r2SCAN shifted to the HSE06 gap predicts that NaSbCl2F4 [P42/m] has a long-wavelength refractive index of 1.52, an optical dielectric constant of 2.32, a real refractive index (589 nm) of 1.54, a zero-frequency electronic birefringence Δn(0) of 0.070, a birefringence Δn at 589 nm of 0.076 and a constringence of 49.
r2SCAN+U+rVV10 shifted to the HSE06 gap gives KIn2TiBr6 [P-1] a long-wavelength refractive index of 2.03, an optical dielectric constant of 4.10, a real refractive index (589 nm) of 2.14, a zero-frequency electronic birefringence Δn(0) of 0.061, a birefringence Δn at 589 nm of 0.088 and an absorption threshold for vertical transitions at α = 1 μm⁻¹ of 2.47 eV.
r2SCAN shifted to the HSE06 gap gives RbK2Zn2F7 [I4/mmm] a long-wavelength refractive index of 1.47, an optical dielectric constant of 2.15, a real refractive index (589 nm) of 1.47, a zero-frequency electronic birefringence Δn(0) of 0.001, a birefringence Δn at 589 nm of 0.001 and a constringence of 95.
r2SCAN shifted to the HSE06 gap predicts that CaCr2S4 [Imma] has a long-wavelength refractive index of 2.70, an optical dielectric constant of 7.26, a real refractive index (589 nm) of 3.11, a zero-frequency electronic birefringence Δn(0) of 0.038, a birefringence Δn at 589 nm of 0.089 and an absorption threshold for vertical transitions at α = 1 μm⁻¹ of 2.19 eV.
r2SCAN+rVV10 shifted to the HSE06 gap gives TlSb3S5 [P21/c] a long-wavelength refractive index of 3.16, an optical dielectric constant of 9.97, a real refractive index (589 nm) of 3.82, a zero-frequency electronic birefringence Δn(0) of 0.416, a birefringence Δn at 589 nm of 0.780 and an absorption threshold for vertical transitions at α = 1 μm⁻¹ of 2.21 eV.
r2SCAN shifted to the HSE06 gap predicts that Ca2AuAs [Fm-3m] has a long-wavelength refractive index of 5.57, an optical dielectric constant of 31.0, a real refractive index (589 nm) of 3.80, an absorption threshold for vertical transitions at α = 1 μm⁻¹ of 0.55 eV, a theoretical onset energy in excess of the band gap E_g of 0.16 eV and an absorption threshold for vertical transitions at α = 10 μm⁻¹ of 0.81 eV.
r2SCAN+rVV10 shifted to the HSE06 gap predicts that C16H18O4 [P21/c] has a long-wavelength refractive index of 1.73, an optical dielectric constant of 3.01, a real refractive index (589 nm) of 1.78, a zero-frequency electronic birefringence Δn(0) of 0.224, a birefringence Δn at 589 nm of 0.255 and a constringence of 24.
r2SCAN shifted to the HSE06 gap predicts that Sr3As4S9 [Pna21] has a long-wavelength refractive index of 2.59, an optical dielectric constant of 6.71, a real refractive index (589 nm) of 2.90, a zero-frequency electronic birefringence Δn(0) of 0.044, a birefringence Δn at 589 nm of 0.148 and an absorption threshold for vertical transitions at α = 1 μm⁻¹ of 2.49 eV.
r2SCAN+rVV10 shifted to the HSE06 gap predicts that Fr2CeAg2Te4 [C2/m] has a long-wavelength refractive index of 2.77, an optical dielectric constant of 7.66, a real refractive index (589 nm) of 2.78, a zero-frequency electronic birefringence Δn(0) of 0.437, a birefringence Δn at 589 nm of 0.159 and an absorption threshold for vertical transitions at α = 1 μm⁻¹ of 1.10 eV.
r2SCAN+U shifted to the HSE06 gap predicts that Ba3U2O7 [C2] has a long-wavelength refractive index of 2.08, an optical dielectric constant of 4.31, a real refractive index (589 nm) of 2.29, a zero-frequency electronic birefringence Δn(0) of 0.014, a birefringence Δn at 589 nm of 0.116 and an absorption threshold for vertical transitions at α = 1 μm⁻¹ of 2.06 eV.
r2SCAN shifted to the HSE06 gap predicts that Li6OCl4 [R-3c] has a long-wavelength refractive index of 1.67, an optical dielectric constant of 2.80, a real refractive index (589 nm) of 1.69, a zero-frequency electronic birefringence Δn(0) of 0.001, a birefringence Δn at 589 nm of 0.001 and a constringence of 50.
r2SCAN+rVV10 shifted to the HSE06 gap predicts that NpS2I2 [C2/m] has a long-wavelength refractive index of 2.31, an optical dielectric constant of 5.34, a real refractive index (589 nm) of 2.73, a zero-frequency electronic birefringence Δn(0) of 0.181, a birefringence Δn at 589 nm of 0.444 and an absorption threshold for vertical transitions at α = 1 μm⁻¹ of 2.11 eV.
r2SCAN+rVV10 shifted to the HSE06 gap gives Rb2HgCl4 [P21/m] a long-wavelength refractive index of 1.69, an optical dielectric constant of 2.87, a real refractive index (589 nm) of 1.73, a zero-frequency electronic birefringence Δn(0) of 0.037, a birefringence Δn at 589 nm of 0.038 and a constringence of 28.
r2SCAN shifted to the HSE06 gap gives AlRhO3 [P63/mmc] a long-wavelength refractive index of 2.22, an optical dielectric constant of 4.94, a real refractive index (589 nm) of 2.30, a zero-frequency electronic birefringence Δn(0) of 0.236, a birefringence Δn at 589 nm of 0.271 and a constringence of 20.
r2SCAN+U shifted to the HSE06 gap predicts that CsK2CeI6 [R3] has a long-wavelength refractive index of 1.65, an optical dielectric constant of 2.73, a real refractive index (589 nm) of 1.68, a zero-frequency electronic birefringence Δn(0) of 0.002, a birefringence Δn at 589 nm of 0.002 and a constringence of 36.
r2SCAN+U shifted to the HSE06 gap predicts that CaCr2O(PO4)2 [Pnma] has a long-wavelength refractive index of 1.78, an optical dielectric constant of 3.17, a real refractive index (589 nm) of 1.81, a zero-frequency electronic birefringence Δn(0) of 0.050, a birefringence Δn at 589 nm of 0.053 and a constringence of 39.
r2SCAN+rVV10 shifted to the HSE06 gap predicts that NiPS3 (nickel phosphorus trisulfide) [C2/m] has a long-wavelength refractive index of 2.65, an optical dielectric constant of 7.03, a real refractive index (589 nm) of 2.87, a zero-frequency electronic birefringence Δn(0) of 0.478, a birefringence Δn at 589 nm of 0.632 and a constringence of 8.0.
r2SCAN+U shifted to the HSE06 gap gives BaCr2(SeO3)4 [P-1] a long-wavelength refractive index of 1.90, an optical dielectric constant of 3.61, a real refractive index (589 nm) of 1.94, a zero-frequency electronic birefringence Δn(0) of 0.122, a birefringence Δn at 589 nm of 0.130 and a constringence of 35.
r2SCAN shifted to the HSE06 gap gives AgCdInF6 [P42nm] a long-wavelength refractive index of 1.54, an optical dielectric constant of 2.36, a real refractive index (589 nm) of 1.55, a zero-frequency electronic birefringence Δn(0) of 0.018, a birefringence Δn at 589 nm of 0.018 and a constringence of 44.
r2SCAN+rVV10 shifted to the HSE06 gap predicts that ZnTa4Te4Se4 [F-43m] has a long-wavelength refractive index of 3.86, an optical dielectric constant of 14.9, a real refractive index (589 nm) of 2.74, an absorption threshold for vertical transitions at α = 1 μm⁻¹ of 1.07 eV, a theoretical onset energy in excess of the band gap E_g of 0.28 eV and an absorption threshold for vertical transitions at α = 10 μm⁻¹ of 1.22 eV.
r2SCAN+U shifted to the HSE06 gap predicts that CaInCr2O8 [I-4m2] has a long-wavelength refractive index of 2.32, an optical dielectric constant of 5.38, a real refractive index (589 nm) of 3.65, a zero-frequency electronic birefringence Δn(0) of 0.388, a birefringence Δn at 589 nm of 1.431 and an absorption threshold for vertical transitions at α = 1 μm⁻¹ of 2.04 eV.
r2SCAN shifted to the HSE06 gap gives TbErAc2O6 [P21/c] a long-wavelength refractive index of 1.99, an optical dielectric constant of 3.96, a real refractive index (589 nm) of 2.02, a zero-frequency electronic birefringence Δn(0) of 0.032, a birefringence Δn at 589 nm of 0.034 and a constringence of 43.
r2SCAN+rVV10 shifted to the HSE06 gap gives CsRb2Cd2Cl7 [I4/mmm] a long-wavelength refractive index of 1.72, an optical dielectric constant of 2.94, a real refractive index (589 nm) of 1.74, a zero-frequency electronic birefringence Δn(0) of 0.003, a birefringence Δn at 589 nm of 0.003 and a constringence of 36.
r2SCAN+rVV10 shifted to the HSE06 gap predicts that C10H10FNO3S [P-1] has a long-wavelength refractive index of 1.77, an optical dielectric constant of 3.13, a real refractive index (589 nm) of 1.83, a zero-frequency electronic birefringence Δn(0) of 0.376, a birefringence Δn at 589 nm of 0.438 and a constringence of 13.